{"compound": "Pd1 Se1", "space_group": "#131", "system": "under 1.5 GPa pressure", "method": "vdW-DF2", "density of states within about 0.2 eV of the Fermi level [states/eV per atom]": 0.555, "mean Fermi velocity [10⁵ m/s]": 2.212}
{"compound": "As1 Li2 Tl1", "space_group": "#225", "method": "DFT (LDA)", "volume [Å³/atom]": 17}